{"compound": "trigonal cadmium zinc chloride Cd2ZnCl6", "space_group": "No. 162", "method": "r²SCAN+D4", "minimum splitting between the top two valence bands near the VBM [eV]": 0.00, "effective hole mass m_h* along the direction of smallest mass [m_e]": 1.46, "m_h* along the heaviest direction [m_e]": 5.25, "splitting between the top two valence bands at the VBM [eV]": 0.27}
{"compound": "orthorhombic BiYO2Cl2", "space_group": "No. 74", "method": "r²SCAN+D4", "minimum splitting between the top two valence bands near the VBM [eV]": 0.00, "effective hole mass m_h* along the direction of smallest mass [m_e]": 0.80, "splitting between the top two valence bands at the VBM [eV]": 0.08}
{"compound": "Bi2ThO4Cl2", "space_group": "I4/mmm", "method": "r²SCAN+D4", "minimum splitting between the top two valence bands near the VBM [eV]": 0.19, "effective hole mass m_h* along the direction of smallest mass [m_e]": 0.74, "m_h* along the heaviest direction [m_e]": 3.42, "splitting between the top two valence bands at the VBM [eV]": 0.48}
{"compound": "HgCd2Cl6", "space_group": "C2/m", "method": "r²SCAN+D4", "minimum splitting between the top two valence bands near the VBM [eV]": 0.01, "effective hole mass m_h* along the direction of smallest mass [m_e]": 1.25, "m_h* along the heaviest direction [m_e]": 12.9, "splitting between the top two valence bands at the VBM [eV]": 0.13}